Calculated properties

r²SCAN with HSE06 band edges predicts that V_Mg in MgCN2 (magnesium carbodiimide) (space group P63/mmc, hexagonal) (under the most favorable growth conditions for the defect) (remark: further charges may be stable) has a formation energy with Fermi level at valence band top (charge -1) of 6.70 eV and a formation energy with Fermi level at valence band top (charge -2) of 8.40 eV.

r²SCAN+rVV10 predicts that Ba3SiI2(111) (space group Fddd, orthorhombic) (Ba termination above I, from the bulk band edges) has an electron affinity of 2.22 eV.

HSE06 gives a vacancy of C next to a vacancy of C in 4H-SiC (space group P63mc) a binding energy (positive if they attract) (v_C(+2) + v_C(+2) → v_C–v_C(+4)) of -1.39 eV, a binding energy (positive if they attract) (v_C(+1) + v_C(+2) → v_C–v_C(+3)) of -0.10 eV, a binding energy (positive if they attract) (v_C(+1) + v_C(+1) → v_C–v_C(+2)) of 1.12 eV, a binding energy (positive if they attract) (v_C(0) + v_C(+1) → v_C–v_C(+1)) of 1.58 eV, a binding energy (positive if they attract) (v_C(0) + v_C(0) → v_C–v_C(0)) of 1.66 eV and a binding energy (positive if they attract) (v_C(-1) + v_C(0) → v_C–v_C(-1)) of 2.01 eV.

HSE06 gives Mg on Y's site in Y3BiO7 (space group P-1) (site 2i at 0.46 0.99 0.25) a transition level above valence band (+1/-1) of 0.95 eV and a transition level below conduction band (+1/-1) of 2.10 eV.

r²SCAN+U gives VNiO3(10-1) (space group P-1, triclinic) (O termination above 2 O) an outer atoms move out from slab middle (O) of -0.09 Å.

HSE06 predicts that Eu_Ca in NbLaCa2O6 (space group R3, rhombohedral) (Wyckoff position 3a (0, 0, 0)) has a transition level above valence band (+1/0) of 3.63 eV and a transition level below conduction band (+1/0) of 1.70 eV.

HSE06 gives the Sc_Zr–F_i center in m-zirconium oxide (remark: Sc_Zr–F_i(0) can rearrange into a lower defect; the host may rearrange around Sc_Zr–F_i(0); Sc_Zr–F_i can rearrange into a lower defect; shallow levels aren't counted) a highest stable charge of 0 e.

r²SCAN+rVV10 with HSE06 band edges predicts that Si_Al in AlCd2AgTe4 (space group I-42m, tetragonal) (under the most favorable growth conditions for the defect) has a formation energy with Fermi level at valence band top (charge +1) of -0.29 eV, a formation energy with Fermi level at valence band top (charge 0) of 1.21 eV and a formation energy with Fermi level at valence band top (charge -1) of 2.71 eV.